Calculated properties

* InGaZnO<sub>4</sub> (amorphous), O atom (bonded to 2 In, 1 Ga and 1 Zn at 1.89 to 2.19 Å), defect-free, quenched sample 1: r²SCAN (remark: such values missed their lab check; a learned potential made the glass) NQCC C_Q for ¹⁷O 2.57 MHz, η<sub>Q</sub> 0.56
* a-In-Ga-O (cation ratio In:Ga = 2:1), O atom (bonded to 3 In and 1 Ga; 3.59 Å from the defect) at interstitial H (charge +1; as a hydroxyl; nearest metals In at 2.6 Å, In at 2.6 Å, In at 2.9 Å, In at 3.2 Å and Ga at 3.4 Å): HSE06 on r²SCAN geometries (remark: such values missed their lab check; a learned potential made the glass) NQCC C_Q for ¹⁷O -2.03 MHz
* amorphous In-Ga-Zn oxide (In:Ga:Zn = 1:1:4), O atom (bonded to 2 In, 1 Ga and 1 Zn; to 1 In, 1 Ga and 2 Zn without the defect; 2.71 Å from the defect) at interstitial H (charge +1; as a hydroxyl; nearest metals Zn at 2.5 Å, In at 2.6 Å, Ga at 2.7 Å, In at 2.8 Å and Zn at 2.9 Å): LAK on r²SCAN geometries (remark: such values missed their lab check; a learned potential made the glass) NQCC C_Q for ¹⁷O 2.14 MHz
* a-Ga-Zn-O (cation ratio Ga:Zn = 1:2), O atom (bonded to 2 Ga and 1 Zn; 3.29 Å from the defect) at interstitial H (charge -1; as H on metal; nearest metals Zn at 1.7 Å, Zn at 1.7 Å, Zn at 2.6 Å, Ga at 2.6 Å and Zn at 3.4 Å): HSE06 on r²SCAN geometries (remark: such values missed their lab check; a learned potential made the glass; usually not the lowest form at this charge; the sign means little, as η is near 1) NQCC C_Q for ¹⁷O 5.28 MHz
* a-In-Zn-O (cation ratio In:Zn = 2:1), O atom (bonded to 4 In; 3.80 Å from the defect) at interstitial H (charge -1; as a hydroxyl; nearest metals In at 2.5 Å, In at 2.8 Å, In at 2.8 Å, In at 3.1 Å and In at 3.4 Å): HSE06 on r²SCAN geometries (remark: such values missed their lab check; a learned potential made the glass; metals trap two of the electrons, and in HSE06 such forms are almost never as stable as charge +1; includes a lasting rearrangement of the glass) NQCC C_Q for ¹⁷O 2.05 MHz